First-principles data

crystal  symmetry  system  functional  remark  calculated band gap [eV]  measured
NaBeP  P63/mmc  -  r2SCAN+rVV10  -  1.76  -
lanthanum yttrium oxide (LaY₇O₁₂)  C2/c, No. 15  -  hybrid DFT (HSE06)  -  5.60  -
rubidium magnesium bromide (Rb₂MgBr₄)  I4/mmm, No. 139  start: r²SCAN  GW (G₀W₀@r2SCAN)  -  6.76  -
LiAl₂PS₂  Cmc2₁, No. 36  -  DD-RSH-CAM  -  4.05  -
sodium tin chloride (Na₂SnCl₄)  Fmm2, No. 42  -  G0W0 with spin-orbit coupling  -  3.86  -
platinum sulfide (PtS)  P6₂22, No. 180  -  hybrid DFT (HSE06)  -  0.45  PtS (tetragonal, B17, P42/mmc): band gap 0.64 eV (polycrystal, thermal gap, p-type)
TiV2O6  P21  -  r2SCAN+U  -  0.74  -
Sr₄Sb₂Se  Pbam, No. 55  -  hybrid DFT (HSE06)  -  1.01  -
dysprosium cobalt boride (DyCo₂B₂)  I4/mmm, No. 139  -  DFT (r2SCAN)  4f levels left out  0.00  -
Hg₂AuPO₄  Pbam, No. 55  -  hybrid DFT (HSE06)  -  2.03  -
ZnAlSbTe  Pmn2₁, No. 31  -  r2SCAN+rVV10  -  1.82  -
magnesium beryllium palladium telluride (MgBe₅Pd₂Te₈)  P4̄m2, No. 115  -  hybrid DFT (HSE06)  -  1.02  -
strontium lead sulfide (Sr₃PbS₄)  Pm3̄m, No. 221  -  hybrid DFT (HSE06)  -  1.91  -
lithium magnesium fluoride (Li₂MgF₄)  R3̄m, No. 166  -  hybrid DFT (HSE06)  -  8.26  -
ordered Sn₀.₅Ge₀.₅Te  R3m, No. 160  -  hybrid DFT (HSE06)  -  0.62  -
CdZnSi2As4  I-4  -  r2SCANh  -  1.83  -
barium gallium nitride (Ba₃Ga₃N₅)  C2/c, No. 15  -  hybrid DFT (HSE06)  -  2.59  -
TiNb3O6  R-3  -  DFT (r2SCAN)  -  0.71  -
zinc platinum oxide (Zn₂Pt₃O₈)  P4₃32, No. 212  -  hybrid DFT (HSE06)  -  2.50  -
ScOF  R3̄m, No. 166  -  hybrid DFT (HSE06)  -  6.25  -
Zn₄In₂As₃I₅  Cmm2, No. 35  -  DD-r2SCANH with spin-orbit coupling  -  2.10  -
AuAsI  P1̄, No. 2  -  hybrid DFT (HSE06)  -  1.14  -
Cu₃SbTe₂Br₂  Pmma, No. 51  -  HSE06+D3  -  0.00  -
CaSi₂C₂  R3̄m, No. 166  -  hybrid DFT (HSE06)  -  0.27  -
mercury vanadium oxide (Hg₃V₂O₆)  P2₁/c, No. 14  -  DD-r2SCANH with spin-orbit coupling  -  2.35  -
Sr₂Mn₂BiSbH₂  P4mm, No. 99  -  hybrid DFT (HSE06)  -  0.89  -
rubidium praseodymium cadmium sulfide (RbPrCdS₃)  Cmcm, No. 63  -  hybrid DFT (HSE06)  4f levels left out  3.44  -
Ga₄SiO₈  C2/m, No. 12  -  hybrid DFT (HSE06)  -  4.60  -
Ga₄O₃(AsO₄)₂  P1, No. 1  -  r2SCAN+D4  -  2.86  -
Zn₃Si₂As₆H₄  Fdd2, No. 43  -  r2SCANh  -  2.31  -
CsSnBi intermetallic  P4̄m2, No. 115  -  hybrid DFT (HSE06)  -  0.78  -
Hg₂TeI₂  P2₁3, No. 198  -  hybrid DFT (HSE06)  -  2.46  -